Simulation summary

Q: What does r²SCAN+SOC give for V₂MoIr (space group P4/mmm)?
A: The calculated band gap E_g is 0.0 eV.